Calculated properties

ordered Ge<sub>0.75</sub>Si<sub>0.25</sub>O<sub>2</sub> [C2], uniaxially strained by +3% along [100]; PET-OMat-S (machine-learned potential); atomic volume: 15.8 Å^3/atom
Au2FI [Amm2]; PBE+D3(BJ); DOS(E<sub>F</sub>): 0.520 states/eV per atom; average Fermi velocity: 2.961 10⁵ m/s; G<sub>VRH</sub>: 7.58 GPa; VRH Young's modulus: 21.38 GPa; Poisson's ratio (Hill): 0.411; longitudinal sound speed in the polycrystalline material: 2.183 km/s
Sn2HfSiO8 [Cmm2]; GGA-PBEsol; atomic volume: 11.1 Å^3/atom
Na<sub>3</sub>NbO<sub>8</sub> [I-42m], (001) in-plane biaxial strain of +2%; GGA-PBE; strain perpendicular to the (001) plane: -2.007 %